Simulation summary

We ran r2SCAN+rVV10 on monoclinic C6H9NO5S [No. 4] and found that its b-axis hole mass m_h,b is 7.8 m0 and its hole effective mass along a is 12 m0.
We ran DFT (r2SCAN) on orthorhombic CsBrF2 [No. 62] and found that its hole effective mass along a is 10 m0 and its hole mass parallel to the c-axis is 20 m0.